r2SCAN gives a neutral Ge vacancy in TaRuGe [P-6m2] (36-atom cell) a density of states within about 0.4 eV of the Fermi level of 0.551 states/eV per atom.